We ran MEAM (force field) on orthorhombic TiNi₂ in Cmcm, orthorhombic (uniaxially strained by -1% along [010]) (remark: doubtful: it relaxed to a cell whose proportions differ from the given one's by over 8%) and found that its V/N is 12.8 Å3/atom.
We ran PET-OMat-S (machine-learned potential) on rhombohedral Ti₂PtN in R3̄m, rhombohedral and found that its V/N is 12.8 Å3/atom.
We ran r2SCAN on CaLuS2 in R-3m and found that its V/N is 20.9 Å3/atom.
When orthorhombic TiV₂Ru in Immm, orthorhombic is calculated with HSE06, the V/N is 13.7 Å3/atom.
When SnGe4Si in Imm2 (at 4.5 GPa) is calculated with PBEsol, the V/N is 22.7 Å3/atom.
We ran LDA on NbAu3 in P4/nmm and found that its V/N is 16.9 Å3/atom.
When tetragonal AgAuCaGeTe₄ in I4̄, tetragonal is calculated with PBEsol, the V/N is 32.9 Å3/atom.
We ran r2SCAN+D3(BJ) on rhombohedral Sb₄Se₃ in R3̄m, rhombohedral (uniaxially strained by -2% along [11̄00]) and found that its V/N is 28.3 Å3/atom.